DFT results

## (1 0 1) RhNb$_2$ surface (I4/mcm, tetragonal), 10.0 Å film
HISS results
vacuum work function: 4.22 eV

## CoFe$_5$Ge$_6$ (P2/m, monoclinic), neutral Fe antisite on the Ge site (next to 6 Fe), 24-atom cell, from the pure elements
r2SCAN meta-GGA results
E$_{form}$: 0.38 eV

## (11-20) Pd$_2$ScMg$_2$ surface (P-3m1, trigonal), 9.0 Å film
HISS results
theoretical bandgap: 0.00 eV

## (0 0 1) SbP$_5$ surface (P2$_1$/m, monoclinic), 10.8 Å film
HSE06 hybrid DFT results
theoretical bandgap: 0.66 eV

## Pb4Hg4Se7S (P3m1)
HSE06 hybrid DFT results
ρ: 7.747 g/cm3
avg. NN distance r$_{NN}$: 2.712 angstrom
unit-cell edge length a: 8.634 angstrom
length of lattice vector c: 7.359 angstrom
average nearest-neighbor distance around S (CN = 3): 2.609 angstrom
average nearest-neighbor distance around Se (CN = 3): 2.770 angstrom

## (0 0 1) IrBaP surface (Cmce, orthorhombic), 7.7 Å film
r2SCAN+SOC results
remark: doubtful: it includes the strain energy of another functional's geometry
surface energy: 1.34 J/m^2

## SiO$_2$ (Ibam, orthorhombic), Ir substitutional on Si (site 1 of 2), 1 in 12
GGA-PBEsol results
net spin magnetization integrated over the cell: 1 Bohr magnetons
highest spin moment of any atom: 0.445 Bohr magnetons

## Mo$_2$W$_5$Ta (I4/mmm, tetragonal), neutral vacant Mo site, 32-atom cell, from the pure elements
PET-OMat-S (machine-learned potential) results
E$_{form}$: 3.94 eV

## GaAlBAs3 (Imm2)
DFT-LDA results
directional harmonic mean hole mass ⟨1/m$_h$*⟩⁻¹: 0.166 m₀

## AgRhF4 (Cmmm), Pd substituting for Rh, 25% Pd
DD-r2SCANH results
theoretical gap between the highest occupied and lowest unoccupied levels: 1.103 eV
net spin magnetization integrated over the cell: 1 Bohr magnetons
highest spin moment of any atom: 0.914 Bohr magnetons

## Ti$_2$CaO$_4$ (Cmcm, orthorhombic), Pb substitutional on Ti, 1 in 12
r2SCAN meta-GGA results
unit-cell edge length a: 3.082 angstrom
cell parameter along the b axis: 9.851 angstrom
length of lattice vector c: 10.22 angstrom
average distance from the dopant site to its 6 nearest neighbors: 2.387 angstrom
atomic volume change ΔΩ/Ω$_0$: 3.802 %

## VTi$_2$Zr$_2$N$_5$ (R-3m, rhombohedral), Na substitutional on Zr, 1 in 8
MACE-MPA-0 (machine-learned potential) results
substitution energy: 2.06 eV

## CdAg$_2$GeTe$_4$ (I-4, tetragonal)
HSE06 hybrid DFT results
remark: doubtful
theoretical maximum bandgap in the neighbourhood of the Fermi energy: 0.794 eV

## HfTaVC2 (R3m), (11-20) surface, 4.7 Å film
GGA-PBEsol results
theoretical bandgap: 0.00 eV

## HPN2 (P212121), (100) surface, 9.3 Å film
HISS results
remark: doubtful: it includes the strain energy of another functional's geometry
surface energy: 2.41 J/m^2

## (0 0 1) Ni$_2$Fe$_3$Mn surface (C2/m, monoclinic), 5.2 Å film
MEAM (force field) results
surface energy: 2.08 J/m^2